Ga3InTeSe3 (space group P3m1, no. 156) was studied in GW (G₀W₀@PBE), where its computed energy band gap equals 1.0 eV.